DFT results

PBE0-D3(BJ)/SMD//B3LYP-D4 gives the acid hydrolysis of the Si–C bond in Si(OH)$_{3}$-C(SiH$_{3}$)$_{3}$ (a cluster model of SiC or SiCO) by H$_{3}$O⁺ in aqueous solution (3 additional explicit H₂O, etchant at 1 mol L⁻¹, associative reaction path) (remark: this method missed its lab check; the change with temperature is unreliable; probably too high, as the hydronium must stay beside the bond) a base-10 logarithm of the per-bond Eyring rate in s⁻¹ at 80 °C and an etchant concentration of 1 mol L⁻¹ of -13.9 and a base-10 logarithm of the per-bond Eyring rate in s⁻¹ at 160 °C and an etchant concentration of 1 mol L⁻¹ of -10.9.

r²SCAN gives interstitial H (charge 0; as H on metal; nearest metals Zn at 1.7 Å, In at 2.1 Å, Zn at 2.4 Å, Zn at 2.9 Å and In at 3.0 Å) in amorphous In-Zn oxide (In:Zn = 1:1) (remark: not checked against measurements; a learned potential made the glass; the structure isn't a minimum in HSE06; this form is never the stable one in HSE06) an RMS field spread σ$_{B}$ of the whole In, Ga and H EPR hyperfine pattern about its center of gravity of 25.8 mT, an rms width of the whole ESR spectrum from In, Ga and H hyperfine coupling with the dominant nucleus omitted of 14.7 mT and a PR_spin (fraction of cell, ≈160 atoms) of 0.051.